Task: estimate the N12-SX result for the Mg2ZnO3(010) surface [#65] (6.4 Å thick film).
Answer: calculated minimum direct energy gap 4.483 eV